Calculated properties

formula; theory; result
α-Al(111)/cubic Cs₂TeCl₆(111) interface; r2SCAN+rVV10; "shortest nearest-neighbour distance across the interface 2.23 Å; interface dipole (ID) -0.598 eV"
hexagonal PdTe(0001)/monoclinic InTaO₄(010) interface; r2SCAN+rVV10; shortest nearest-neighbour distance across the interface 2.82 Å